Simulation summary

## a free-standing (001) film of 6 cation layers cut from tetragonal (P42/nmc) HfO2, indexed on a 3.6 × 3.6 × 5.2 Å cell, at +3% biaxial strain, bare
HSE06 on r2SCAN+rVV10 geometries results
remark: not checked against measurements
E_bulk(parent crystal, same strain) − E_bulk(monoclinic P21/c, unstrained): 265.7 meV per cation

## vacuum-separated ZrO2 (011) slab containing 8 cation planes and constructed from the non-centrosymmetric orthorhombic structure (space group Pca2_1), polar axis along c, under -1.5% biaxial strain, clean surfaces
r2SCAN on r2SCAN+rVV10 geometries results
remark: not checked against measurements
E_bulk(parent crystal, same strain) − E_bulk(monoclinic P21/c, unstrained): 72.9 meV per cation